LAK on r2SCAN geometries gives a Zn atom (bonded to 5 O at 1.96 to 2.18 Å) in amorphous mixed oxide of indium, gallium and zinc in the atomic proportions 1:1:4 (defect-free, quenched sample 4) (remark: such values missed their lab check; a learned potential made the glass) a ⁶⁷Zn quadrupole coupling constant (C_Q) of -18.7 MHz.
r²SCAN predicts that a Zn atom (bonded to 6 O at 1.98 to 2.42 Å) in InGaZnO4 quenched into the amorphous state at 270 K ps⁻¹ (defect-free, quenched sample 7) (remark: such values missed their lab check; a learned potential made the glass) has a ⁶⁷Zn quadrupole coupling constant (C_Q) of -22.2 MHz and an electric-field-gradient (EFG) asymmetry η of 0.06.